Formula, Symmetry, System, Theory, Remark, Result
Cs3K2AgSb2, R-3m, -4.5% biaxial strain in the (0001) plane, DFT (r2SCAN), -, volume 39 Å³ per atom
tetradymite-type Bi2Te2Se, -, "+3% uniaxial deformation along [1-100], cell otherwise fixed", GFN1-xTB (tight binding), -, lowest ω_opt(Γ) (< 0 if imaginary) 39.84 cm^-1
Mg3BN3, "P4/mmm, No. 123", "+3% (001) biaxial strain, out-of-plane dimension fixed", hybrid DFT (HSE06), -, average nearest-neighbour interatomic distance 1.758 Å; smallest first-neighbour distance of boron 1.342 Å; longest B bond length in the first coordination shell 1.342 Å
InCu5, "P-62m, No. 189", -, DFT (PBEsol), -, lowest ω_opt(Γ) (< 0 if imaginary) 105.6 cm^-1
LaCuGa, Imm2, -, DFT (r2SCAN), -, volume 21 Å³ per atom
SbO2At, "Cmcm, No. 63", -, optB86b-vdW, -, calculated bandgap 0.0 eV
In2Pd, "I4/mcm, No. 140", -, HSE12, -, K_0 84 GPa
Al3GaP2As2, "Pmm2, No. 25", -, LAK, -, calculated smallest direct gap 2.154 eV
AuY2O2, "I4/mmm, No. 139", -, DFT (r2SCAN), -, unit-cell edge length a 3.866 Å; lattice parameter c 11.90 Å; ρ_calc 7.599 g/cm³; average nearest-neighbour interatomic distance 2.442 Å
Rh2ZrHfP2, "R3m, No. 160", -, DFT (r2SCAN), -, ρ_calc 8.508 g/cm³; average nearest-neighbour interatomic distance 2.559 Å; unit-cell edge length a 4.201 Å; lattice parameter c 20.59 Å; mean distance between the phosphorus site and the 4 closest atoms 2.573 Å
W2N, "P63/mmc, No. 194", -, DFT (r2SCAN), -, density of electronic states g(E) within roughly 0.2 eV on either side of the Fermi level 0.572 states/eV per atom; isotropically averaged Drude plasma energy 5.540 eV; in-plane Drude plasma frequency 5.406 eV; c-axis unscreened plasma energy 5.797 eV; ρ_0λ averaged over transport directions 8.589 10⁻¹⁶ Ω m²; basal-plane ρλ 8.825 10⁻¹⁶ Ω m²
InAgAuPd, "P42/mmc, No. 131", -, DFT (PBEsol), without LO-TO splitting, maximum zone-center phonon frequency (no LO-TO splitting) 172 cm^-1